Within r2SCAN+SOC, Ba2CuZn(11-20) surface in R3m, #160 (6.7 Å thick) is found to have an electron work function of 2.43 eV.
Within MACE-MPA-0 (machine-learned potential), the Cr_Au^{0} defect in CrPd4Au4 in I4/mmm, #139 (relative to the pure elements, supercell of 27 atoms) (remark: not the ground state) is found to have an E_form of 0.42 eV.
Within HISS+SOC, a film, in (101) orientation, of Sc2O (approx. thickness 12 Å, Lu instead of the outermost Sc) is found to have a density of states within about 0.2 eV of the Fermi energy of 0.537 states/eV per atom.
The Cd_Ag defect in Sr5PtAg2 in C2/c, #15 (12.5% Cd doping) was studied in r²SCAN, where its unit cell dimension a equals 18.45 angstrom, its cell length b equals 7.589 angstrom, its c equals 8.444 angstrom, its ⟨d⟩ from the doped site to its 8 NNs equals 3.515 angstrom and its relative change in volume per atom equals 0.755 %.